formula; symmetry; case; functional; remark; result; lab value
Ga4S2SeTe; Pm; -; DFT-PBE; doubtful; "mean electronic dielectric constant ε∞ 8.575; long-wavelength index of refraction (isotropic average) 2.928"; -
TiPI; P3m1; Se substituting for P, 1 in 9; PBE+D3(BJ); -; "cell parameter a 3.655 Å; lattice constant c 5.999 Å; doped-site bond distance d_avg, averaged over the 3 nearest neighbours 2.549 Å; lattice volume change on a per-atom basis 1.021 %"; -
CdGaInSe4; I-4; -; DFT (LDA); -; heat of formation -0.56 eV per atom; -
AlAs3BGa; P3m1; substitutional Hg on the Ga site (site 1 of 2), substitution level 1/6; DFT-PBE; -; "cell parameter a 3.825 Å; lattice constant c 19.45 Å; doped-site bond distance d_avg, averaged over the 4 nearest neighbours 2.572 Å; lattice volume change on a per-atom basis 0.849 %"; -
Bi2Sb4Se3Te6; C2/m; ultrathin sheet, 2-layer-thick film; DFT (r2SCAN); -; orientationally averaged effective hole mass (harmonic average) 0.404 m0; -
PdNb2SeS5; -; sheet; DFT-PBE; -; "electronic density of states near the Fermi level (within about 0.4 eV) 0.188 states/eV per atom; alloy formation energy referenced to the corresponding PdNb2S6 and PdNb2Se6 sheets 3.055 meV atom⁻¹"; -
cadmium metavanadate (010) surface; C2/m; 5.4-Å-thick slab; SCAN; doubtful: it includes the strain energy of another functional's geometry; surface energy per unit area 0.51 J m⁻²; -
Ag2Ga (10-10) surface; P-62m; 6.8-Å-thick slab; DFT-PBE; doubtful; electronic density of states near the Fermi level (within about 0.2 eV) 0.426 states/eV per atom; -
zincblende zinc monoxide (110) surface; -; 8.2-Å-thick slab; RPBE; -; calculated smallest valence-to-conduction band gap at the same k-point 1.286 eV; bulk ZnO (zinc blende, F-43m): band gap 3.27 eV
ScSi4Sr (100) surface; I-4m2; 4.2-Å-thick slab; DFT (LDA); -; electron work function 3.41 eV; -
CdO6Sn2Zn; R3; -; SevenNet-0 (machine-learned potential); -; "single-crystal elastic constant C44 19.79 GPa; ν (Hill average) 0.381; aggregate compressional wave velocity VP 5.160 km/s; isotropic aggregate VS 2.259 km/s; Debye temperature derived from elastic moduli 325.3 K"; -
SrAu5; P6/mmm; neutral Sr vacancy, 54-atom cell, Au-rich; DFT-PBE; -; formation energy E_f 0.21 eV; -